When Li2BeF4 (lithium beryllium fluoride) (Fd-3m) is calculated with DFT-r2SCAN, the density is 2.85 g/cm³, the energy above competing phases is 11 meV/atom and the cohesive energy is 4.82 eV/atom.
When Zr3Pt (Pm-3n) is calculated with DFT-PBE, the density is 9.59 g/cm³, the energy above competing phases is 6 meV/atom, the cohesive energy is 6.60 eV/atom and the states at Fermi level is 1.29 per eV per atom.
We ran DFT-r2SCAN on Cs3ZnF5 (cesium zinc fluoride) (P-43m) and found that its density is 4.11 g/cm³, its energy above competing phases is 52 meV/atom and its cohesive energy is 3.67 eV/atom.
We ran DFT-r2SCAN on Y2NH3 (I-42d) and found that its density is 4.20 g/cm³, its energy above competing phases is 59 meV/atom and its cohesive energy is 4.41 eV/atom.
When Ta2S (tantalum sulfide) (P-3m1) is calculated with r²SCAN+rVV10, the density is 11.72 g/cm³, the energy above competing phases is 250 meV/atom, the cohesive energy is 7.08 eV/atom and the states at Fermi level is 0.51 per eV per atom.
We ran DFT-r2SCAN on EuRhGe (europium rhodium germanide) (I41md) and found that its density is 8.27 g/cm³, its cohesive energy is 4.60 eV/atom and its states at Fermi level is 1.14 per eV per atom.
When VSi2 (vanadium silicide) (Fddd) is calculated with DFT-r2SCAN, the density is 4.74 g/cm³, the energy above competing phases is 25 meV/atom, the cohesive energy is 5.11 eV/atom and the states at Fermi level is 0.43 per eV per atom. Experimentally, VSi2 (C40, P6222) has a density of 4.63 g/cm³.
When MoO3 (Pm) is calculated with r²SCAN+rVV10, the density is 4.66 g/cm³, the energy above competing phases is 39 meV/atom and the cohesive energy is 5.69 eV/atom. Measurements on MoO3 (Pnma) find a density of 4.696 g/cm³ (299 K). Measurements on MoO3 (rhombic, Pnma) find a cohesive energy of 5.5367 eV per atom (0 K).
When RhO(OH) (Pmn21) is calculated with DFT-r2SCAN, the density is 6.84 g/cm³.
When TmNi2Ge (thulium nickel germanide) (Pnma) is calculated with DFT-r2SCAN, the density is 9.80 g/cm³, the energy above competing phases is 31 meV/atom and the states at Fermi level is 0.37 per eV per atom.
When K2PdBi2 (Cmcm) is calculated with r²SCAN+rVV10, the density is 6.23 g/cm³, the cohesive energy is 2.63 eV/atom and the states at Fermi level is 0.503 per eV per atom.
When Mn2P (manganese phosphide) (P4/nmm) is calculated with DFT-r2SCAN, the density is 6.12 g/cm³, the energy above competing phases is -63 meV/atom, the cohesive energy is 3.84 eV/atom and the states at Fermi level is 0.45 per eV per atom. Measurements on Mn2P (P-62m) find a density of 6.333 g/cm³ (X-ray).